## Ti2NbIn (Cmcm)
DFT-r2SCAN results
avg. Im ε$_{inter}$ for λ from 800 to 2500 nm: 43